First-principles data

PBEsol predicts that SnSi3O8 in Cmmm (remark: doubtful: it includes the strain energy of another functional's geometry) has a total-energy difference E − E(ordered Immm) of -13.76 meV per atom. LDA gives AlB2-type TaB2 in P6/mmm a lowest optical phonon frequency at Γ (imaginary shown as negative) of 417.2 cm-1. optB88-vdW gives NaBiOTe in P4/nmm (remark: doubtful: the gap is so narrow that the bands may be inverted) a reciprocal of the direction-averaged inverse hole effective mass of 0.475 m_0. rev-vdW-DF2 gives BiMnTe3 in C2/m a mean distance d$_{avg}$ of the 2 nearest atoms from the Te site of 2.682 Å.